Calculations on AgNbMoS4 [Cmcm] with r2SCAN+rVV10 yield a ΔEf of -0.95 eV/atom.
With r²SCAN, we obtain for RbPrO2 [R-3m] a ΔEf of -2.77 eV/atom.
With r²SCAN, we obtain for BaY2Zr6N9 [C2/m] a ΔEf of -1.77 eV/atom.
Calculations on Li3YB2N4 [P-3m1] with r²SCAN yield a ΔEf of -1.18 eV/atom.
Calculations on VO2 [P4_2nm] with r²SCAN yield a ΔEf of -2.63 eV/atom. In the lab, VO2 (monoclinic, P21/c) shows a formation enthalpy of -713.8 kJ/mol, or -2.466 eV/atom (298 K).
Calculations on Ta3PtGa2C [Fd-3m] with r²SCAN yield a ΔEf of -0.68 eV/atom.
With r²SCAN, we obtain for Gd3AlO6 [Cmc2_1] a ΔEf of -3.64 eV/atom.
With HSE, we obtain for Cs7Zn12InSe16 [Cm] a ΔEf of -1.01 eV/atom.
Calculations on ScTe2 [P-3m1] with vdW-DF-cx yield a ΔEf of -0.92 eV/atom.
With r2SCAN+U, we obtain for NiAs2O4 [P4_2/mbc] a ΔEf of -1.36 eV/atom.
Calculations on Pt15TcS16 [C2/m] with r²SCAN yield a ΔEf of -0.45 eV/atom.
Calculations on SrMg2Rh2 [I4/mmm] with r²SCAN yield a ΔEf of -0.31 eV/atom.
Calculations on LaCu2Si2 [I4/mmm] with r²SCAN yield a ΔEf of -0.61 eV/atom.
Calculations on Ga17O21N3 [Cm] with r2SCAN+rVV10 yield a ΔEf of -1.90 eV/atom.
With r2SCAN+rVV10, we obtain for NaCaSbTe3 [Imm2] a ΔEf of -0.96 eV/atom.
With GGA-PBEsol, we obtain for MgGeO3 [C2/m] a ΔEf of -2.19 eV/atom. Experimentally, MgGeO3 (phase not stated) has a formation enthalpy of -1208.3 kJ/mol, or -2.5046 eV/atom (298 K).
Calculations on Hf2TiW3 [P6_3/mmc] with r²SCAN yield a ΔEf of -0.08 eV/atom.
Calculations on CoNiBeGe [F-43m] with r²SCAN yield a ΔEf of -0.23 eV/atom.
With r2SCAN+rVV10, we obtain for RbLi2Bi3Se6 [C2/m] a ΔEf of -0.83 eV/atom.
With r2SCAN+rVV10, we obtain for Ag2CdGeSe4 [Pc] a ΔEf of -0.35 eV/atom.
Calculations on Rh2CoAl [Fm-3m] with r²SCAN yield a ΔEf of -0.55 eV/atom.
With r²SCAN, we obtain for Fe2CoRu [F-43m] a ΔEf of 0.01 eV/atom.
Calculations on TaWSi4 [P6422] with r²SCAN yield a ΔEf of -0.34 eV/atom.
With r²SCAN, we obtain for M'-type TmTaO4 a ΔEf of -3.61 eV/atom.